Calculated properties

[DFT-r2SCAN] amorphous In-Ga-Zn-O (In:Ga:Zn = 1:1:4), Zn atom (bonded to 4 O; 2.55 Å from the defect) at interstitial H (charge -1; as H on metal; nearest metals Zn at 1.8 Å, Ga at 1.8 Å, Zn at 2.2 Å, Zn at 2.5 Å and Zn at 2.7 Å) (remark: such values missed their lab check; a learned potential made the glass; usually not the lowest form at this charge; the sign means little, as η is near 1): ⁶⁷Zn C_Q = -24.1 MHz, asymmetry ηQ of the quadrupole coupling tensor = 0.93
[LAK on r²SCAN geometries] amorphous In-Ga-Zn oxide (In:Ga:Zn = 1:4:1), O atom (bonded to 1 In and 2 Ga at 1.82 to 2.03 Å), defect-free, quenched sample 3 (remark: such values missed their lab check; a learned potential made the glass): C_Q(¹⁷O) = 4.80 MHz
[rev-vdW-DF2] SiClF on the Si-terminated ZrSi2(021) surface (axes c < a < b) (remark: this method missed its lab check): E_form using HF, SiH4, HCl and H2 gases as references = -2.87 eV
[r²SCAN ΔSCF on r²SCAN+rVV10 geometries] clean (110) surface of tungsten, surface W atom (bonded to 10 W, and to C and O of the adsorbate; 0.1 Å above the adsorbate-free surface's top heavy atom; one of 6 alike) beside the adsorbed product of the step CCTBA → CO* + C11H10Co2O5* (CCTBA dissociates at its Co-C bond), adsorbed at an areal density of 0.88/nm² (remark: its lab check passed, but had no case like this; the product may have lower forms): W 4f7/2 core-level binding energy relative to EF (calibrated against one experimental peak) = 31.32 eV, ΔEB(W 4f7/2) relative to the substrate line = -0.07 eV, initial-state contribution to the W 4f7/2 core-level shift relative to the substrate peak = 0.06 eV, screening component of the substrate-referenced tungsten 4f7/2 binding-energy shift = -0.13 eV
[HSE06 ΔSCF on r²SCAN geometries] α-quartz silica (P3221), sulfur at the oxygen position next to aluminum at the silicon position, charge +3, atom: O with 1 Si at 1.77 Å, 1 S at 1.78 Å and 1 Al at 1.85 Å, 1.5 Å from the defect (remark: such values missed their lab check): EB(O 1s) − EB(O 1s, perfect crystal) = 4.26 eV
[HSE06 on r²SCAN geometries] InSb (F-43m) at a substitutional S doping level of 4.5×10²⁰ cm⁻³ (Sb-site dopant fraction x = 3.12%), without spin-orbit coupling, r2SCAN+rVV10 cell size and shape kept as before doping, periodically spaced neutral dopants (remark: not checked against measurements): energy shift on doping of the lowest component of the split conduction band minimum = -0.243 eV, Bloch spectral weight of the lowest-lying level of the split CB edge = 85 %, change in energy on doping of the second-lowest level arising from the conduction band edge splitting = 0.519 eV, spectral weight of the second-lowest level of the split conduction band edge = 11 %
[HISS] V_O defect in amorphous In-Ga-Zn oxide, In/Ga/Zn = 1/2/1 (remark: a learned potential made the glass; not checked against measurements): spread (1σ) of the +2/0 defect transition level over sites = 0.44 eV, standard deviation among sites of the charge-state transition level (+2/0), after any energetically downhill hop in either charge state = 0.34 eV
[DFT-HSE06] Si vacancy with added 3 H near the interface of pseudomorphic Si0.75Ge0.25 on Si(001), distance from interface 1 into the Si: 3.4 Å (remark: one site in one model; this method missed its lab check): thermodynamic charge transition level ε(0/-1) referenced to the Si0.75Ge0.25 valence band maximum = 0.66 eV
[DFT-r2SCAN] amorphous In-Ga-Zn-O (In:Ga:Zn = 1:3:2), Zn atom (bonded to 4 O; to 5 O without the defect; 2.16 Å from the defect) at an O vacancy holding one H (charge +1; as H on metal; the missing O was bonded to 2 Ga and 1 Zn; nearest metals Ga at 1.8 Å, Ga at 1.9 Å, Zn at 2.2 Å, Ga at 2.9 Å and Zn at 3.4 Å) (remark: not checked against measurements; a learned potential made the glass; without the cell's charged background, about 0.2 eV higher per unit of positive charge; with the core hole its sign may differ): initial-state Zn 1s core-level binding energy shift relative to the Zn average in the defect-free film = 0.77 eV, Zn 1s binding energy shift in the initial-state approximation, relative to the same atom without the defect = 0.84 eV
[DFT-r2SCAN] amorphous indium gallium oxide with an atomic In:Ga ratio of 1:1, Ga atom (bonded to 4 O; to 5 O without the defect; 2.36 Å from the defect) at an O vacancy (charge 0; the missing O was bonded to 2 In and 2 Ga; nearest metals In at 2.0 Å, Ga at 2.0 Å, Ga at 2.4 Å, In at 2.9 Å and In at 3.4 Å) (remark: not checked against measurements; a learned potential made the glass; with the core hole its sign may differ): initial-state Ga 1s core-level binding energy shift relative to the Ga average in the defect-free film = 0.24 eV, Ga 1s binding energy shift in the initial-state approximation, relative to the same atom without the defect = 0.38 eV
[DFT-r2SCAN] amorphous Ga-Zn oxide (Ga:Zn = 1:5), Zn atom (bonded to 3 O and 1 H; to 4 O without the defect; 1.84 Å from the defect) at an O vacancy with one H 2.4 Å away (charge -1; as H on metal; the missing O was bonded to 4 Zn; the metals nearest to the vacant site are Zn at 1.6 Å, Zn at 1.6 Å, Zn at 1.8 Å, Zn at 2.3 Å and Zn at 3.2 Å) (remark: not checked against measurements; a learned potential made the glass; the structure isn't a minimum in HSE06; it may ionize in a larger cell; metals trap two of the electrons, and in HSE06 such forms are almost never as stable as charge +1; without the cell's charged background, about 0.2 eV higher per unit of positive charge; with the core hole its sign may differ): initial-state Zn 1s core-level binding energy shift relative to the Zn average in the defect-free film = 0.39 eV, Zn 1s binding energy shift in the initial-state approximation, relative to the same atom without the defect = 0.60 eV
[HISS] a Se vacancy with added NH near the interface of amorphous HfO2 on monolayer WSe2, 1.6 Å into the monolayer WSe2 from interface 1 (remark: one site in one model; not checked against measurements): Eb (positive if bound) relative to an isolated NH radical at fixed charge 0 = 6.34 eV, Eb (positive if bound) relative to an isolated NH radical at fixed charge -1 = 5.34 eV, binding energy (positive if bound) relative to a free NH radical (Fermi level at the VBM of monolayer WSe2) = 6.34 eV, binding energy (positive if bound) relative to a free NH radical (Fermi level at mid-gap of monolayer WSe2) = 6.34 eV
[DD-r²SCAN + one-dimensional multiphonon theory with HSE06 coupling] rutile TiO2 (P42/mnm), Os on Ti's site, net spin 0 μB at charge +4 and 1 μB at charge +3 (remark: an unsure charge correction; depends on the cell's size; from an extrapolated curve; other routes probably dominate; such values missed their lab check badly, and real capture can be far faster): direct multiphonon-emission cross section for conduction-band electron capture at room temperature, q = +4 = 1e-24 cm²
[DFT-r2SCAN] Co substituting for Ni at the Σ5 (210)[001] symmetric tilt grain boundary in CsCl-type NiAl, substituting on the most compressed Ni site, one solute atom per 0.73 nm² (remark: not checked against measurements): E_seg vs. substitutional solute in bulk NiAl (E_seg < 0: segregation favored) = 0.14 eV
[LAK on r²SCAN geometries] InGaZnO4 (R3m) with [Y_Zn] = 7.7×10²⁰ cm⁻³ (6.25% of all Zn sites), crystalline, separate Ga and Zn layers, periodic dopants (q = 0), undoped r2SCAN cell, w/o SOC (remark: not checked against measurements): free-electron density normalized to the dopant density (n/N_dop) = 1
[harmonic transition-state theory on RPBE//rev-vdW-DF2] MeCp* + O* → cyclo[C(CH2)CHCHCHCH]* + OH* over Ir(100) (remark: the barrier may be too low, as DFT didn't follow the whole path): log10 of the forward rate coefficient in s⁻¹ per surface site at 200 °C, for unit coverages of the reactants = 5.6, log10 of the forward rate coefficient in s⁻¹ per surface site at 300 °C, for unit coverages of the reactants = 6.8, log10 of the forward rate coefficient in s⁻¹ per surface site at 400 °C, for unit coverages of the reactants = 7.5, log10 kb (s⁻¹ per site, unit coverages) at 300 °C = 4.3